* TiAgAl2 in P4mm, (110) surface, 8.4 Å film: DFT (PBEsol) work function 4.14 eV
* Mg4Ag5Bi in P4/mmm, (110) surface, 4.8 Å film: hybrid DFT (HSE06) (remark: doubtful) density of states within about 0.2 eV of the Fermi level 0.346 states/eV per atom
* CaHfNi2 in P4/mmm: optPBE-vdW density of states within about 0.4 eV of the Fermi level 0.650 states/eV per atom, shear modulus (Hill average) 37.92 GPa, Young's modulus (Hill average) 98.29 GPa, elastic constant C11 141.8 GPa, elastic constant C12 61.18 GPa, elastic constant C13 44.87 GPa
* Nb3AsP2 in Fdd2, (010) surface, 14.3 Å film: hybrid DFT (HSE06) ionization energy 3.93 eV